Within PET-OMat-S (machine-learned potential), Ru_Mo in trigonal TaWMoN3 in No. 143 (1 in 6) is found to have a substitutional energy of 1.3 eV.